{"compound": "amorphous Al2O3 film surface with an areal OH density of 7.2/nm²", "system": "reaction Mo(CO)6 → Mo(CO)5* + CO at a full inhibitor layer of benzotriazole (bound by benzotriazole + OH* → C6H4N3* + H2O; 3.6 per nm²), 1.11 nm² cell", "method": "ωB97M-V//r²SCAN+rVV10", "remark": "not checked against measurements; from a constrained structure, not a true saddle; one patch of a glass that a learned potential made; the slab has a lower form", "transition-state energy referenced to the reactants at infinite separation [eV]": 5.03, "barrier height measured from the adsorbed state [eV]": 5.70}
{"compound": "hydroxylated monoclinic HfO2 (-111) facet with 2.3 terminal OH and 2.3 μ-OH groups per nm²", "system": "N atom (in C4H11HfN2; bonded to 2 C and Hf, and to Hf of the surface; N-C 1.47 to 1.48 Å, N-Hf 2.16 Å, N-surface Hf 2.55 Å) of the adsorbed product of the step O-Hf(NMe2)3* → O-Hf(NMe2)(NMeCH2)* + HNMe2 (earlier: Hf(NMe2)4 binds at O-H and loses NMe2 as HNMe2), coverage 0.76 per nm²", "method": "HSE06 ΔSCF on r²SCAN+rVV10 geometries", "remark": "its lab check passed, but had no case like this; the product may have lower forms", "N 1s core ionization energy (relative to the vacuum level of the surface with no adsorbate, calibrated using one experimental peak) [eV]": 403.43}
{"compound": "Si", "system": "S_Si–Au_Si, charge -1, atom: Au with 3 Si at 2.34 Å and 1 S at 2.73 Å, part of the defect", "method": "r²SCAN ΔSCF", "remark": "such values missed their lab check, which had only other elements; the reference defect: the ground state's spin is unsure; one k-point can split like atoms by about 0.3 eV; the frozen core may make Au's shifts too large", "initial-state Au 4f binding-energy shift with respect to the Au_Si defect with charge -1 [eV]": -1.09}
{"compound": "bare Mo(110) versus amorphous SiO2 with 4.1 OH per nm²", "system": "initial uptake of tricarbonyl(trimethylenemethane)ruthenium after the inhibitor butanal (100 Pa; a layer with a one-molecule gap in each cell wherever it stays), precursor at 10 Pa", "method": "transition-state theory on rev-vdW-DF2//r²SCAN+rVV10 (no better than guessing on published processes)", "remark": "this method missed its lab check on sticking probabilities; first steps on ideal surfaces, not a film's selectivity; one patch of a glass that a learned potential made; the limits are for a further step that takes 1 s or no time; the reference surface relaxed to a lower form; the slab has a lower form; this approach missed its lab check on selectivity; uptake on Mo(110) is rough", "lower bound on the orders of magnitude by which uptake is faster on Mo(110) than on SiO2 at 250 °C": -15.7, "lower bound on the orders of magnitude by which uptake is faster on Mo(110) than on SiO2 at 350 °C": -13.3, "upper bound on log10 of the uptake-rate ratio, Mo(110) to SiO2, at 250 °C": -13.3, "upper bound on log10 of the uptake-rate ratio, Mo(110) to SiO2, at 350 °C": -9.3}